Computed values

TaPd₆Te (P4/mmm), neutral Cᵢ defect, 32-atom supercell by MS0 => density of states within about 0.4 eV of the Fermi level 0.489 states/eV per atom
BiInNi2O6 (R3), neutral Ni vacancy (site 1 of 2), 40-atom cell by PBEsol+DMFT => largest lasting moment of a d shell in the paramagnet 0.780 μB, largest instantaneous moment of a d shell 1.439 μB